Computed values

Formula  System  Method  Remark  Result
clean ruthenium (0001) surface  reaction [C6H17N2Si]* + RuCp2 → C5H5* + [C6H17N2Si]Ru(C5H5)* (RuCp2 = bis(cyclopentadienyl)ruthenium) at a full inhibitor layer of bis(dimethylamino)dimethylsilane (bound by SiMe2(NMe2)2 → SiC6H17N2* + ½ H2; 1.9 per nm²), 1.57 nm² cell  rev-vdW-DF2//r²SCAN+rVV10  not checked against measurements  final-state energy with products adsorbed, relative to reactants at infinite separation 0.79 eV
the reaction HCOOH* → HCOO* + H* on Mo(110)  -  optB88-vdW//rev-vdW-DF2  not checked against measurements  surface reaction energy ΔE, each adsorbate in its own cell -1.11 eV